Compound  Space group  Case  Theory  Remark  Result
rhombohedral LaAlO3  R-3c  Co on Al's site, net spin 0 μB at charge 0 and 1 μB at charge -1, in a metastable form at charge -1  r2SCAN  a lower electronic state was found  mass-weighted displacement ΔQ between the charge states (0/-1) 1.82 amu^½ Å; largest displacement of an atom between the charge states (0/-1) 0.12 Å
NiSi2  Fm-3m  W migration by the vacancy mechanism, on Ni's site, paired with a vacancy of Ni  r2SCAN  this method missed its lab check  activation energy of diffusion at a fixed vacancy concentration 3.51 eV
amorphous In-Ga-Zn-O (In:Ga:Zn = 2:3:1)  -  Zn atom (neighbours O at 1.85, 1.92, 1.99 and 2.11 Å; nearest metal Zn at 2.72 Å), defect-free, melt-quenched sample 6  LAK ΔSCF on r2SCAN geometries  not checked against measurements; a learned potential made the glass  core-level Zn 2p binding-energy shift (relative to its element's mean in the defect-free film) -0.07 eV
amorphous In-Ga-Zn-O (In:Ga:Zn = 1:3:2)  -  O atom (bonded to 2 Ga and 1 Zn; 3.85 Å from the defect) at an O vacancy holding one H (charge +1; as H on metal; the missing O was bonded to 3 Ga; nearest metals Ga at 1.8 Å, Ga at 1.8 Å, Ga at 3.3 Å, Ga at 3.4 Å and Ga at 3.4 Å)  HSE06 on r2SCAN geometries  such values missed their lab check; a learned potential made the glass  quadrupole coupling C_Q of ¹⁷O 5.61 MHz
SiH₂I adsorbed on Si-terminated Mo₃Si(110) precovered with 8.9 Cl per nm²  -  1.35 nm² surface supercell  optB88-vdW//rev-vdW-DF2  the same calculation in rev-vdW-DF2 missed its lab check on clean surfaces; the layer rearranges into a higher form than its reference, and a lower one may exist  formation energy (against SiH4(g), HI(g) and H2(g)) -0.19 eV
low-density amorphous structure of InGaZnO₄ at 4.75 grams per cubic centimetre  -  Zn atom (bonded to 3 O; 3.60 Å from the defect) at an O vacancy with one H 3.0 Å away (charge -1; as H on metal; the missing O was bonded to 2 In and 1 Zn; the metals nearest to the vacant site are In at 1.4 Å, In at 2.4 Å, Zn at 2.6 Å, Ga at 3.1 Å and In at 3.7 Å)  LAK on r2SCAN geometries  such values missed their lab check; a learned potential made the glass; metals trap two of the electrons, and in HSE06 such forms are almost never as stable as charge +1  quadrupole coupling C_Q of ⁶⁷Zn 47.5 MHz
amorphous In-Ga-Zn-O (In:Ga:Zn = 1:3:6)  -  O atom (bonded to 2 In and 1 Ga; 1.69 Å from the defect) at interstitial H (charge -1; as a hydroxyl; nearest metals Ga at 2.5 Å, Zn at 2.7 Å, Ga at 2.8 Å, Zn at 2.9 Å and In at 2.9 Å)  r2SCAN  not checked against measurements; a learned potential made the glass; metals trap two of the electrons, and in HSE06 such forms are almost never as stable as charge +1; includes a lasting rearrangement of the glass; without the cell's charged background, about 0.2 eV higher per unit of positive charge; with the core hole its sign may differ  initial-state O 1s binding-energy shift (relative to its element's mean in the defect-free film) -0.55 eV; initial-state O 1s binding-energy shift (relative to the same atom without the defect) -0.03 eV
protolytic elimination of HBr from Sc(CH₃O)Br₂ + CH₃OH to form Sc(CH₃O)₂Br in the gas phase  -  -  CCSD(T)//ωB97X-D3(BJ)  the same calculation in ωB97M-V missed its lab check on transition metals' reaction enthalpies  reaction enthalpy at 298 K 28.3 kJ/mol
amorphous In-Ga-Zn oxide (In:Ga:Zn = 3:2:1)  -  In atom (bonded to 6 O at 2.06 to 2.29 Å), defect-free, quenched sample 7  HSE06 on r2SCAN geometries  such values missed their lab check, which had only other elements; a learned potential made the glass  quadrupole coupling C_Q of ¹¹⁵In -185 MHz
o-hafnium oxide  Pca2₁  Si–Sc complex (Si_Hf–Sc_Hf), charge 0, spin 1/2, about C1 symmetry, nucleus: Hf with 7 O at 2.05 to 2.37 Å, 3.57 Å from the atom with the most spin  PBEsol on HSE06 geometries  a lower, rearranged state exists; the electron may be partly the host's own; the isotropic part lacks core polarization  isotropic ¹⁷⁷Hf hyperfine coupling a -5.36 MHz; axial ¹⁷⁷Hf hyperfine coupling b (A∥ = a + 2b) 0.14 MHz
amorphous ternary oxide containing gallium and zinc in a mole ratio of 5 to 1  -  O atom (bonded to 3 Ga; 3.79 Å from the defect) at interstitial H (charge +1; as a hydroxyl; nearest metals Ga at 2.4 Å, Ga at 2.4 Å, Ga at 2.6 Å, Zn at 2.7 Å and Zn at 3.1 Å)  r2SCAN  such values missed their lab check; a learned potential made the glass  quadrupole coupling C_Q of ¹⁷O 4.26 MHz; field-gradient asymmetry η 0.88
5-layer stack of H-MoTe2 in AbA BcB AbA CaC AbA stacking  -  stacking order: bottom → top, anions: uppercase  rev-vdW-DF2  not checked against measurements; sensitive to the choice of valence shells  spacing between the facing atomic planes of layers 1 and 2 (from the bottom) 3.441 Å; spacing between the facing atomic planes of layers 2 and 3 (from the bottom) 3.443 Å; spacing between the facing atomic planes of layers 3 and 4 (from the bottom) 3.444 Å; spacing between the facing atomic planes of layers 4 and 5 (from the bottom) 3.444 Å
protolytic elimination of HBr from WBr₃I₂ + HI to form WBr₂I₃ in the gas phase  -  -  ωB97X-D3(BJ)  -  activation entropy at 298 K and 1 bar (from separated reactants, doublet path) -155.5 J/(mol K); zero-point contribution to the activation enthalpy (from separated reactants, doublet path) -3.1 kJ/mol
Sb diffusion along the (10-11)[1-210] symmetric tilt grain boundary in hcp Ru  -  -  r2SCAN  this method missed its lab check  migration barrier of the pair of substitutional Sb and a vacancy on Ru sites (along [1-210]) 2.15 eV; migration barrier of the pair of substitutional Sb and a vacancy on Ru sites (along [10-1-2]) 2.82 eV
a free-standing (101) film of 8 cation layers cut from polar orthorhombic (Pca21) ZrO2  -  polar axis c, at -1.5% biaxial strain, bare  PBEsol on r2SCAN+rVV10 geometries  not checked against measurements  energy of the equally strained crystal that it was cut from relative to the bulk monoclinic (P21/c) phase without strain 64.1 meV per cation
pristine RuAl(110)  -  ordered monolayer of the amine C8H19N (R-NH2 → RNH2*, R = octyl), coverage 3.99 molecules nm⁻², 1 per surface cell  optB88-vdW on rev-vdW-DF2 geometries  this kind of calculation missed its lab check; r2SCAN+rVV10's magnetism here may be an artefact; such changes were mostly too negative; noisy by about 0.05 eV  change in work function on coating -2.60 eV